DFT results

Formula & Symmetry & Case & Method & Remark & Result \\
\hline
intermetallic Pt₄ZnAl₃ & I4/mmm & - & r2SCAN meta-GGA & - & D(E) averaged from about 0.2 eV below to about 0.2 eV above EF 0.369 states/eV per atom \\
Ga₃Ge₂NbO₁₄Sr₃ & P321 & Co_Ga defect, 1 of 6 replaced & r2SCAN0 & - & calculated maximum bandgap in the neighbourhood of the Fermi energy 4.969 eV; calculated energy separation between the highest filled and lowest empty states 4.969 eV; total magnetization of the cell 4 μB; highest spin magnetic moment among all atomic sites 3.142 μB \\
ClI₇Rb₄ & Amm2 & - & DFT-LDA & doubtful: the cell and its end members may not have kept one structure & excess enthalpy over a mechanical mixture of I4/mmm RbCl₂ and I4/mmm RbI₂ 23.02 meV per atom \\
cesium palladium sulfide (Cs₂PdS₂) & Cmc2₁ & (100)-oriented surface, 5.5 Å thick & HSE12+SOC & - & electron affinity χ 2.02 eV \\